ordered Cd0.25Hg0.5Zn0.25Te (space group Pmm2, No. 25), under uniaxial strain of -2.4% in the [001] direction by rev-vdW-DF2 => E(ε) − E(0) 1.415 meV/atom, uniaxial stress (tension positive) -0.471 GPa
WSSe, free-standing 2D crystal, strained +0.75% along both in-plane axes by DFT (PBE) => E(ε) − E(0) 1.600 meV/atom, mean in-plane 2D stress (positive = tensile) 1.166 N/m
rutile-type ZrO2 (space group P42/mnm), -0.75% biaxial strain in the (001) plane by rigid-ion Morse (force field) => E(ε) − E(0) 2.023 meV/atom, mean in-plane stress σ∥ (positive = tensile) -3.404 GPa
NiAs-type baria, (0001) biaxial strain, ε = +1% by DFT (PBE) => E(ε) − E(0) 1.726 meV/atom, mean in-plane stress σ∥ (positive = tensile) 1.509 GPa
GeSi2 (space group C2/m, No. 12), (001) biaxial strain, ε = -1.5% by PW91 => E(ε) − E(0) 5.310 meV/atom, mean in-plane stress σ∥ (positive = tensile) -2.619 GPa
Fe3O4 (space group Fd-3m), -0.8% biaxial strain in the (110) plane by PET-OMat-S (machine-learned potential) (remark: not the ground state) => E(ε) − E(0) 1.352 meV/atom, mean in-plane stress σ∥ (positive = tensile) -2.225 GPa
PtPdNi2 (space group C2/m, No. 12), under uniaxial strain of -2% in the [100] direction by EAM (force field) => E(ε) − E(0) 3.330 meV/atom, uniaxial stress (tension positive) -4.203 GPa
alpha-tellurium(IV) oxide, (001) biaxial strain, ε = +0.8% by DFT (PBE) => E(ε) − E(0) 0.158 meV/atom, mean in-plane stress σ∥ (positive = tensile) 0.503 GPa
ordered Rb0.5K0.5H2N (space group Pm, No. 6), under uniaxial strain of +0.75% in the [100] direction by DFT-LDA => E(ε) − E(0) 0.027 meV/atom, uniaxial stress (tension positive) 0.221 GPa
hafnium dioxide (space group P-3m1, No. 164), shear strain of +3.6% between the [11-20] and [0001] directions by DFT-LDA => E(ε) − E(0) 0.100 meV/atom, shearing stress (τ) 0.066 GPa
TlCl (space group Fm-3m), +0.75% shear strain between [110] and [001] by PET-MAD-S 1.6 (machine-learned potential) => E(ε) − E(0) 0.018 meV/atom, shearing stress (τ) 0.018 GPa
Ti4AlN3 (space group P63/mmc, No. 194), under uniaxial strain of +2.4% in the [11-20] direction, other dimensions fixed by GFN1-xTB (tight binding) => E(ε) − E(0) 5.808 meV/atom, uniaxial stress (tension positive) 7.270 GPa